| Crystal | Symmetry | Case | Method | Remark | Result |
|---|---|---|---|---|---|
| 4H-SiC | P6₃mc, no. 186 | Os atom occupying a Si lattice site (OsSi), 4H polytype, charge -1, spin 1/2, on the hexagonal site of Si, about Cs symmetry, nucleus: Os with 4 C at 2.00 to 2.06 Å, part of the defect and with the most spin | HSE06 | transition-metal guests' couplings missed their lab check; much of the isotropic part may be the PAW potential's error; the PAW potential made test molecules' isotropic parts too large; the orbital term is left out, and may be large; the isotropic part lacks core polarization; in a test radical the isotropic part was over 25% off the all-electron value | isotropic hyperfine parameter a of ¹⁸⁹Os -72.6 MHz |
| NiSi | Pnma | As-C pair (As on Si's site and C off-centre on a vacant Ni site), MnP type structure, 96-site supercell | PBEsol on rescaled r2SCAN geometries | not checked against measurements; may include binding to the vacancy beside C; the interaction reaches far, so further shells and periodic images may matter | E_b of the most stable configuration found (E_b > 0 for attraction) 0.254 eV |